Simulation summary

Crystal & System & Functional & Remark & Result \\
\hline
layered hexagonal (held flat) AlN with Zn on 4.17% of the cation sites and Zr on 4.17% of the cation sites & stress-free, one quasi-random Al44Zn2Zr2N48 cell & r2SCAN+rVV10 & - & effective coordination number (ECN) of Al 4.6; mean bond length at Al sites 1.948 Å; effective coordination number (ECN) of Zn 4.7; mean bond length at Zn sites 2.073 Å; effective coordination number (ECN) of Zr 4.9; mean bond length at Zr sites 2.087 Å \\
6.25 cat% Al-doped t-ZrO$_{2}$ (P42/nmc) with charge-compensating vacancies on 1.56% of the oxygen sites and dopants filling, one after another, neighboring cation layers normal to the polar-phase b axis & supercell of Zr$_{30}$Al$_{2}$O$_{63}$, σ$_{ij}$ = 0 for all components & r2SCAN+rVV10 & - & effective coordination number (ECN) of Al 4.0; mean bond length at Al sites 1.809 Å; effective coordination number (ECN) of Zr 6.8; mean bond length at Zr sites 2.157 Å; effective coordination number (ECN) of O 3.2; mean bond length at O sites 2.122 Å \\
wurtzite AlN with Yb on 4.17% of the cation sites & stress-free, one quasi-random Al46Yb2N48 cell & r2SCAN+rVV10 & - & effective coordination number (ECN) of Al 4.0; mean bond length at Al sites 1.894 Å; effective coordination number (ECN) of Yb 4.0; mean bond length at Yb sites 2.143 Å; effective coordination number (ECN) of N 3.9; mean bond length at N sites 1.897 Å \\
AlN, layered hexagonal, buckling suppressed by constraint, Sc dopant on 25% of cation sites & epitaxially strained to the (0001) plane of the wurtzite phase at 0% biaxial strain, single Al$_{36}$Sc$_{12}$N$_{48}$ SQS & r2SCAN+rVV10 & - & effective coordination number (ECN) of Al 3.5; mean bond length at Al sites 1.848 Å; effective coordination number (ECN) of Sc 4.4; mean bond length at Sc sites 2.037 Å; effective coordination number (ECN) of N 3.6; mean bond length at N sites 1.884 Å \\
Al$_{0.67}$Sc$_{0.33}$N, layered hexagonal, buckling suppressed by constraint, Gd dopant on 2.08% of cation sites & relaxed lattice parameters and positions (zero stress), one Al$_{31}$Sc$_{16}$GdN$_{48}$ SQS, no configurational averaging & r2SCAN+rVV10 & - & effective coordination number (ECN) of Al 4.6; mean bond length at Al sites 1.980 Å; effective coordination number (ECN) of Sc 4.8; mean bond length at Sc sites 2.113 Å; effective coordination number (ECN) of Gd 4.9; mean bond length at Gd sites 2.243 Å \\
Al/Mo co-substituted rutile TiO$_{2}$ (2 Al and 1 Mo per 8 f.u., each replacing one Ti) & lowest-energy config. found, stress = 0, s.g. Imm2 & r2SCAN+rVV10 & not checked against measurements & ECN of Al 5.9; maximum displacement d$_{max}$ of Al from its ideal site 0.10 Å; average distance from Mo to its bonded neighbors 1.873 Å; shortest nearest-neighbour bond length at Mo sites 1.784 Å; ECN of Mo 5.1; maximum displacement d$_{max}$ of Mo from its ideal site 0.28 Å \\
(In, Gd)-codoped w-AlN with In on 12.5% and Gd on 12.5% of cation sites & relaxed lattice parameters and positions (zero stress), one Al$_{36}$In$_{6}$Gd$_{6}$N$_{48}$ SQS, no configurational averaging & r2SCAN+rVV10 & - & effective coordination number (ECN) of Al 4.0; mean bond length at Al sites 1.910 Å; effective coordination number (ECN) of Gd 4.0; mean bond length at Gd sites 2.233 Å; effective coordination number (ECN) of In 4.0; mean bond length at In sites 2.141 Å \\
zincblende AlN with 16.7% Cr cation substitution & relaxed lattice parameters and positions (zero stress), one Al$_{40}$Cr$_{8}$N$_{48}$ SQS, no configurational averaging & r2SCAN+rVV10 & - & effective coordination number (ECN) of Al 4.0; mean bond length at Al sites 1.891 Å; effective coordination number (ECN) of Cr 4.0; mean bond length at Cr sites 1.944 Å; effective coordination number (ECN) of N 4.0; mean bond length at N sites 1.898 Å \\
zincblende Al$_{0.83}$Sc$_{0.17}$N with 16.7% La cation substitution & relaxed lattice parameters and positions (zero stress), one Al$_{32}$Sc$_{8}$La$_{8}$N$_{48}$ SQS, no configurational averaging & r2SCAN+rVV10 & - & effective coordination number (ECN) of Al 3.9; mean bond length at Al sites 1.922 Å; effective coordination number (ECN) of Sc 4.0; mean bond length at Sc sites 2.078 Å; effective coordination number (ECN) of La 4.0; mean bond length at La sites 2.348 Å \\
Al/Ta co-substituted rutile TiO$_{2}$ (1 Al and 1 Ta per 8 f.u., each replacing one Ti) & lowest-energy configuration found, (001) film under 0% biaxial strain, space group Cm & r2SCAN+rVV10 & not checked against measurements & ECN of Al 6; maximum displacement d$_{max}$ of Al from its ideal site 0.01 Å; average distance from Ta to its bonded neighbors 1.975 Å; shortest nearest-neighbour bond length at Ta sites 1.954 Å; ECN of Ta 6; maximum displacement d$_{max}$ of Ta from its ideal site 0.04 Å \\
layered hexagonal (held flat) Al0.75Sc0.25N with Ca on 2.08% of the cation sites and Zr on 2.08% of the cation sites & stress-free, one quasi-random Al34Sc12ZrCaN48 cell & r2SCAN+rVV10 & - & effective coordination number (ECN) of Al 4.5; mean bond length at Al sites 1.972 Å; effective coordination number (ECN) of Sc 4.9; mean bond length at Sc sites 2.107 Å; effective coordination number (ECN) of Ca 4.9; mean bond length at Ca sites 2.221 Å \\
wurtzite Al$_{0.75}$Sc$_{0.25}$N with substitutional Zn on 12.5% of cations, charge-compensated by N vacancies on 4.17% of the N sublattice & relaxed lattice parameters and positions (zero stress), one Al$_{30}$Sc$_{12}$Zn$_{6}$N$_{46}$ SQS, no configurational averaging & r2SCAN+rVV10 & - & effective coordination number (ECN) of Al 3.9; mean bond length at Al sites 1.893 Å; effective coordination number (ECN) of Zn 3.3; mean bond length at Zn sites 1.996 Å; effective coordination number (ECN) of Sc 3.9; mean bond length at Sc sites 2.081 Å \\
layered hexagonal (held flat) Al0.67Sc0.33N with Mg on 12.5% of the cation sites and compensating vacancies on 4.17% of the N sites & stress-free, one quasi-random Al26Sc16Mg6N46 cell & r2SCAN+rVV10 & - & effective coordination number (ECN) of Al 4.4; mean bond length at Al sites 1.966 Å; effective coordination number (ECN) of Sc 4.7; mean bond length at Sc sites 2.115 Å; effective coordination number (ECN) of Mg 4.0; mean bond length at Mg sites 2.078 Å \\
layered hexagonal (held flat) AlN with La on 4.17% of the cation sites & stress-free, one quasi-random Al46La2N48 cell & r2SCAN+rVV10 & - & effective coordination number (ECN) of Al 4.5; mean bond length at Al sites 1.948 Å; effective coordination number (ECN) of La 5.0; mean bond length at La sites 2.288 Å; effective coordination number (ECN) of N 4.3; mean bond length at N sites 1.949 Å \\
cubic rocksalt (B1) Al$_{0.75}$Sc$_{0.25}$N with 16.7% yttrium substitution on the cation sublattice & relaxed lattice parameters and positions (zero stress), one Al$_{28}$Sc$_{12}$Y$_{8}$N$_{48}$ SQS, no configurational averaging & r2SCAN+rVV10 & - & effective coordination number (ECN) of Al 5.5; mean bond length at Al sites 2.079 Å; effective coordination number (ECN) of Sc 5.8; mean bond length at Sc sites 2.198 Å; effective coordination number (ECN) of Y 5.8; mean bond length at Y sites 2.293 Å \\
charge-compensated Al/Ti co-doped polar orthorhombic ZrO$_{2}$ (Pca2_1) with Al on 12.5% and Ti on 6.25% of cation sites and vacancies on 3.12% of O sites & relaxed lattice parameters and positions (zero stress), one Zr$_{26}$Al$_{4}$Ti$_{2}$O$_{62}$ SQS, no configurational averaging & r2SCAN+rVV10 & - & effective coordination number (ECN) of Al 4.8; mean bond length at Al sites 1.867 Å; effective coordination number (ECN) of Zr 6.3; mean bond length at Zr sites 2.125 Å; effective coordination number (ECN) of Ti 4.8; mean bond length at Ti sites 1.936 Å \\